DFT results

trigonal Mg3Zn5S5Se3 [P3m1]
functional: r2SCAN
lattice parameter a: 3.958 Å
cell parameter along the c axis: 25.84 Å

ZnO [Pnma], (001) surface, 7.8 Å film
functional: HLE16
ionization energy: 6.98 eV
observed: ZnO (P63mc): ionisation energy = 7.82 eV (photothreshold)

tetragonal Pt4AuCu [P4/mmm], (110) slab, 5.9 Å film
functional: r2SCAN+SOC
mean density of states in a window of roughly ±0.2 eV centred on EF: 1.145 states/eV per atom

orthorhombic Mg2TiO4 [Pbam], neutral Ti monovacancy, 28-atom cell
functional: HSE12s
theoretical largest gap near EF: 1.279 eV
theoretical HOMO-LUMO energy gap ΔEHL: 0.782 eV
net spin magnetic moment per cell: 4 μ_B
maximum site-projected spin moment: 0.734 μ_B